Computed values

crystal & system & theory & remark & result \\
\hline
interstitial O$_{2}$ in amorphous In-Zn-O (In:Zn = 5:1) & at a site beside a void where it rests at charge 0 as a triplet O2 molecule, with O bonded to In at 2.64 Å, and O bonded to In at 2.47 Å, Fermi level at the conduction band minimum, against O2 gas & HSE06 (relaxed in HSE06) & a learned potential made the glass; not checked against measurements, and a related check on crystals missed; without dispersion; one site in one model & energy of formation for charge state 0 0.92 eV; energy of formation for charge state -1 0.25 eV \\
CH3C(C)C(CH3)CO adsorbed on Ru(10-15) & - & r2SCAN+rVV10//rev-vdW-DF2 & the same calculation in rev-vdW-DF2 missed its lab check & formation energy referenced to gas-phase CH$_{4}$, H$_{2}$O and H$_{2}$ 4.56 eV \\
CH$_{3}$CH$_{2}$C adsorbed on tetragonal MoSi$_{2}$(110) with mixed Mo/Si termination & - & r2SCAN+rVV10//rev-vdW-DF2 & the same calculation in rev-vdW-DF2 missed its lab check & formation energy relative to CH$_{4}$(g) and H$_{2}$(g) 1.66 eV \\
interstitial O in amorphous InGaZnO4 & at a site where it rests at charge 0 as a peroxide ion, with O bonded to Ga at 1.88 Å, Zn at 2.07 Å, and O bonded to Zn at 2.00 Å, Zn at 2.22 Å, Fermi level at the conduction band minimum, against ½O2 & HISS & a learned potential made the glass; not checked against measurements, and a related check on crystals missed; one site in one model; includes a lasting rearrangement of the glass & energy of formation for charge state -2 -1.89 eV \\
Si-precovered Mo(110) (14.3 Si per nm²) with adsorbed SiF & 1.12 nm² cell & RPBE//rev-vdW-DF2 & the same calculation in rev-vdW-DF2 missed its lab check on clean surfaces & formation energy referenced to gas-phase HF, SiH$_{4}$ and H$_{2}$ -1.04 eV; ΔΔE_ads vs. clean surface (positive = weaker binding) 1.23 eV \\
CF$_{3}$CO on Ir(111) & - & RPBE//rev-vdW-DF2 & the same calculation in rev-vdW-DF2 missed its lab check & formation energy relative to H$_{2}$O(g), CH$_{4}$(g), HF(g) and H$_{2}$(g) 4.97 eV \\
CC(O)CHCO on Rh(211) & - & RPBE//rev-vdW-DF2 & the same calculation in rev-vdW-DF2 missed its lab check & formation energy referenced to gas-phase CH$_{4}$, H$_{2}$O and H$_{2}$ 6.71 eV \\
CH adsorbed on the N-precovered (14.6 nm⁻²), Al/Sc-terminated Al$_{3}$Sc(111) surface & 1.16 nm² cell & optB88-vdW//rev-vdW-DF2 & the same calculation in rev-vdW-DF2 missed its lab check on clean surfaces; the surface itself rearranges; the layer rearranges into a lower form than its reference; the layer has a lower arrangement that the search missed; may include a further rebuilding of the surface & formation energy relative to CH$_{4}$(g) and H$_{2}$(g) 0.56 eV; ΔΔE_ads vs. clean surface (positive = weaker binding) -0.64 eV \\
Cl_i in a-In-Ga-O (In:Ga = 1:5) & at a site where it rests at charge -1 as a chloride ion, with Cl bonded to Ga at 2.38 Å, Ga at 2.56 Å, Fermi level at the conduction band minimum, against ½Cl2 & HISS & a learned potential made the glass; not checked against measurements; one site in one model; includes a lasting rearrangement of the glass & energy of formation for charge state -1 -1.17 eV \\
O-site F in amorphous In-Zn mixed oxide ([In]:[Zn] = 1:5) & at an O site originally bonded to Zn at 1.93 Å, Zn at 1.99 Å, Zn at 2.04 Å, Zn at 2.07 Å, Fermi level at the conduction band minimum, against ½F2 and ½O2 & DD-PBE0 & a learned potential made the glass; not checked against measurements; one site in one model & energy of formation for charge state +1 -1.00 eV; energy of formation for charge state -1 0.71 eV \\
CHCHCHCHCHCHCHCH on Cu(111) & - & r2SCAN+rVV10//rev-vdW-DF2 & the same calculation in rev-vdW-DF2 missed its lab check & formation energy relative to CH$_{4}$(g) and H$_{2}$(g) 10.34 eV \\
Mo((CH3)3CN)2(N(CH3)2) adsorbed on Mo/N-terminated β-Mo2N(001) & - & r2SCAN+rVV10//rev-vdW-DF2 & the same calculation in rev-vdW-DF2 missed its lab check; the program warned about an electronic state & formation energy ΔE$_{f}$ with respect to solid molybdenum and gaseous CH$_{4}$, NH$_{3}$ and H$_{2}$ 4.76 eV \\
Ru_ad on the Al-terminated RuAl(100) slab already bearing 5.6 CH$_{3}$ adsorbates per nm² & 1.07 nm² cell & optB88-vdW//rev-vdW-DF2 & the same calculation in rev-vdW-DF2 missed its lab check on clean surfaces & formation energy relative to Ru(s) 1.30 eV; ΔΔE_ads vs. clean surface (positive = weaker binding) -0.07 eV \\
Co(CH3C(CH2)CH3)(tmeda)Cl adsorbed on Al/Co-terminated CoAl(110) & tmeda: tetramethylethylenediamine & rev-vdW-DF2 & this method missed its lab check; a bond is so stretched that an adsorbate may be little more than its pieces & formation energy w.r.t. Co(s) + CH$_{4}$(g) + NH$_{3}$(g) + HCl(g) + H$_{2}$(g) 6.84 eV \\
interstitial O$_{2}$ in amorphous In-Ga-O (In:Ga = 1:2) & at a site beside a void where it rests at charge 0 as a triplet O2 molecule, with O bonded to no metal, and O bonded to no metal, Fermi level at the conduction band minimum, against O2 gas & r2SCAN & a learned potential made the glass; not checked against measurements, and a related check on crystals missed; without dispersion; one site in one model & energy of formation for charge state 0 1.00 eV; energy of formation for charge state -1 0.03 eV \\